Computed values

At the r²SCAN+D3(BJ) level, a 2D form of Sb₆S₄Se₂Te₃ (Cm) (layer number N = 1) shows a heat of formation of -0.19 eV atom⁻¹.
At the r²SCAN+SOC level, Pt₃Ge (I4/mcm) shows a DOS within ~0.4 eV of E_F of 0.351 states/eV per atom.
At the DFT (r2SCAN) level, B-site C (CB) in TaAlB (C2/c) (1 of 10 replaced) shows a DOS within ~0.4 eV of E_F of 0.309 states/eV per atom.
At the optPBE-vdW level, ZrAu₂Al (Fm-3m) (remark: doubtful) shows a DOS within ~0.2 eV of E_F of 0.350 states/eV per atom.
At the PBEsol+DMFT level, Fe₃Co₅Pt (Imm2) shows a largest lasting magnetic moment of any d shell in the paramagnetic regime of 1.789 Bohr magnetons, a maximum short-time (τ = 0) d-shell moment of 2.388 Bohr magnetons and a quasiparticle mass enhancement of 2.956.
At the hybrid DFT (HSE06) level, Y₅CuTe₄ (110) (I4/m) (film 13.4 angstroms in thickness) (remark: doubtful: the average over energy may be far from the value at the Fermi level itself, and can even change the other way) shows a DOS within ~0.2 eV of E_F of 0.312 states/eV per atom.
At the hybrid DFT (HSE06) level, UBiTe (100) (P4/nmm) (film 10.9 angstroms in thickness) shows a magnetic moment per atom of 0.87 μ_B/atom.
According to hybrid DFT (HSE06), a neutral Al monovacancy (VAl) (4-fold site) in inverse spinel nickel aluminate (Imma) (28-site supercell) has a computed widest gap in the density of states around E_F of 1.471 eV, a computed E_LUMO − E_HOMO of 0.000 eV, a total magnetization of the cell of 5 Bohr magnetons and a highest spin magnetic moment among all atomic sites of 1.352 Bohr magnetons. In the lab, undoped NiAl2O4 (spinel, Fd-3m) shows an optical gap of 3.34 eV (ceramic, 298 K, direct-transition plot, UV-Vis absorption).